Within LDA, alpha-Sn (Fd-3m) is found to have an electronic DOS in a window of about ±0.4 eV centered on the Fermi energy of 0.061 states/eV per atom.